First-principles data

Task: estimate the DFT (r2SCAN) result for hexagonal YTa₃O₆ in P6̄2m, no. 189.
Answer: volume 12.7 Å³/atom

Task: estimate the G0W0 with the Bethe-Salpeter equation (from r2SCAN) result for orthorhombic Bi₃TaO₇ in C222₁, no. 20.
Answer: G0W0-BSE energy of the first direct exciton 3.42 eV and first singlet exciton binding energy using G0W0 levels 0.24 eV

Q: What does DFT-PBEsol give for rhombohedral LiCaNb₂O₆ in R3, no. 146?
A: The net spin moment is 0.00 μB/atom.

Q: What does hybrid DFT (HSE06) give for GaAsHBr in P3m1?
A: The computed Eg^dir is 1.98 eV and the bandgap calculated with spin–orbit coupling (SOC) is 1.84 eV.

Task: estimate the DFT (r2SCAN) result for rhombohedral ScIr(BO₃)₂ in R3̄, no. 148.
Answer: percentage of the positive CTE contribution offset by negative-Grüneisen modes at 300 K (r2SCAN) 3 % and direction-averaged CLTE at 300 K (full QHA with r2SCAN) 3.9 ppm/°C

Q: What does Boltzmann equation in PET-MAD, on a structure that the potential relaxed and DFT didn't give for spinel MgCo₂O₄ (temperature: 300)?
A: The ratio of coherences' conductivity κC to total lattice thermal conductivity at 300 K (Boltzmann equation, machine-learned force field) is 1.49 %, the relative weight of the four-phonon channel in the scattering of phonons that carry heat, from MLIP-based Boltzmann transport at 300 K is 1.9 %, the phonon MFP at 50% of cumulative κL at 300 K from the Boltzmann transport equation with an MLIP is 202.3 nm, the phonon thermal conductivity along a at 300 K from the BTE with MLIP force constants is 73.74 W/m-K, the bb component of the lattice thermal conductivity tensor at 300 K (BTE with MLIP force constants) is 73.74 W/m-K and the lattice thermal conductivity along the c axis at 300 K (BTE, MLIP) is 73.74 W/m-K.

Q: What does DFT (r2SCAN) give for tetragonal YTh₂H₆ in I4/mmm, no. 139?
A: The crystallographic density Dx is 7.92 g/cm3, the ΔE vs. competing phases is 3 meV per atom, the cohesive energy Ec is 3.98 eV atom⁻¹ and the density of states at the Fermi level is 0.19 per eV per atom.

Task: estimate the Boltzmann equation in PET-MAD, on a structure that the potential relaxed and DFT didn't result for orthorhombic PbPt₂O₆ in Pbcn, no. 60 (temperature: 300, grain: 50).
Answer: directionally averaged lattice contribution to the thermal conductivity at 300 K (MLFF + BTE) 10.01 W/m-K, MLIP-BTE lattice thermal conductivity κL in the best-conducting direction at 300 K 10.82 W/m-K, lowest directional lattice thermal conductivity at 300 K from the Boltzmann transport equation with a machine-learning interatomic potential 9.48 W/m-K, MLIP-based Boltzmann-transport lattice thermal conductivity anisotropy (highest/lowest direction) at 300 K 1.14, isotropic average of κl at 300 K in the absence of isotopic disorder (MLFF-based Boltzmann transport calculation) 10.04 W/m-K and avg. phonon linewidth/frequency (300 K, BTE, ML potential) 1.19 %

Q: What does DFT (r2SCAN) give for orthorhombic SrIn₂O₄ in Cmcm, no. 63?
A: The net spin moment is 0.00 μB/atom.

Q: What does r2SCAN+U give for NiAs2O4 in P42/mbc?
A: The min ω_opt(Γ) is 57 cm-1.

Q: What does DFT (r2SCAN) give for the (001) surface of BaMgCdBiSb in P2/m?
A: The E_surf is 0.47 J m-2.

Task: estimate the DFT (r2SCAN) result for monoclinic CaB₂O₄ in P2₁/c, no. 14.
Answer: compression modulus 169 GPa

Task: estimate the r2SCAN+U result for the (100) face of cubic MgNi₃O₄ in Pm3̄m, no. 221.
Answer: E_surf 1.14 J m-2

Q: What does DFT-PBEsol give for the (116) face of tetragonal CaAu₂Ga₈ in I4/mmm, no. 139?
A: The E_surf is 0.82 J m-2.

Task: estimate the DFT (r2SCAN) result for monoclinic Ag₂MgF₈ in P2₁/c, no. 14.
Answer: net spin moment 0.00 μB/atom

Task: estimate the r2SCAN's bands fitted to HSE06's (with spin-orbit coupling) result for Ca2BiSbO6 in P21/c (temperature: 600, bands: hse06, doping: 21).
Answer: bandgap of the input band structure (HSE06 with spin-orbit coupling, negative if the bands overlap) 3.12 eV